[r2SCAN+rVV10] HNEtMe adsorbed on Ru(0001), with a full layer of H in fcc hollows, coverage 0.99 per nm², intact: shortest interfacial N-Ru bond, adsorbate N to substrate Ru = 2.65 Å, largest Δr(C–N) upon adsorption = 0.013 Å, largest Δr(C–H) upon adsorption = -0.011 Å